Computed values

Calculations on the perovskite phase of KNbO₃ ((110) film at +2% biaxial strain, space group P1, pseudocubic axes a ≤ b, single domain at 0 K and fixed strain) with PBEsol (remark: the same calculation in r2SCAN+rVV10 missed its lab check; functionals give different space groups; the cell is polar, so this may be a frozen ferroelectric's response; one mode may be slightly unstable; r2SCAN+rVV10 missed a lab check of how strain shifts anatase's soft mode) yield a polarisation response to a 1 MV/cm field normal to the film, in the more polarisable sense of 4.25 μC/cm² and a dielectric energy storage density under 1 MV/cm perpendicular to the film for the softer field sign of 2.20 J/cm³.
With PBEsol with a finer k-mesh on r2SCAN+rVV10 geometries, we obtain for a shorted capacitor of wurtzite Al0.67Sc0.33N (0001) between Ti-ended TiN(111) electrodes (8 cation planes thick, ordered alloy with zigzag chains of the rarer cation, rock-salt TiN strained to fit the film, single domain, with Ga in place of all the outermost cations at its top interface, at the bottom electrode) (remark: the same calculation in r2SCAN+rVV10 missed its lab check; the electrode is strained by up to 5.6%; an interface reacted; carriers spilled into the film in r2SCAN+rVV10, so barriers and fields reflect a pinned band edge, not the interface; includes any change in the interface's bonding) a switching-induced shift of the electron injection barrier (P away from minus toward the electrode) of -1.29 eV.
With PBEsol, we obtain for the band of the symmetric Si-Cl stretch of Cl bonded to Si (one mode per cell) at the reacting site after the step SiH2Cl2(g) → SiHCl2* + H* (at the two atoms of one dimer (bare Si and bare C)) on (2×1) reconstruction of clean Si(001) (2.4 nm² cell) (remark: not checked against measurements; the product may have lower forms; rough, from few k-points) a sum of the two in-plane components of the infrared intensity per cell of 0.3 km/mol.
With ωB97X-D3(BJ), we obtain for the gas-phase ligand exchange PtH(MeCp)(CH3)2 + AlH3 → PtH2(MeCp)(CH3) + AlH2(CH3) a Pt–C interatomic distance for the bond that reacts in the first reactant of 2.06 angstrom, a Mayer bond order of the reacting Pt-C bond in the first reactant of 0.92, a q(Pt) (Hirshfeld, reactant 1) of 0.41 e, a length of the reacting Al–H bond in the second reactant of 1.59 angstrom, a Mayer bond order of the reacting Al-H bond in the second reactant of 0.95 and a Hirshfeld partial charge on the Al atom of the second reactant of 0.49 e.